Ta4MoIr3 (space group I4/mmm), on the lattice of Zr4MoIr3 | r2SCAN (remark: doubtful: a control may not isolate what it is meant to, or may not be quite as described) | density of states within about 0.2 eV of the Fermi energy 1.097 states/eV per atom
AlHf3 (space group #223), lattice fixed to that of Nb3Al | SG4 | calculated band gap 0.0 eV